Computed values

| crystal | case | method | remark | log10 of the rate per bond in s⁻¹ (in equilibrium with the gas at 1 bar, 400 °C) | log10 of the rate per bond in s⁻¹ (in equilibrium with the gas at 1 bar, 900 °C) |
|---|---|---|---|---|---|
| a-MgAl2O4 | reaction Al-O + H2O → Al-OH + H-O of one molecule with one Al-O bond, at one 1.84 Å bond of the attacked AlO5 unit, selected for low transition-state energy, the leaving O bound to 2 Al and 1 Mg at 94° and 141° from the bond | transition-state theory on r²SCAN+rVV10 | not checked against measurements; a learned potential made the glass; other bonds change too; the search is unsure in glasses with a metal; leaves out any barrier to the bond's final parting; no tunnelling or back reaction | 5.8 | 5.4 |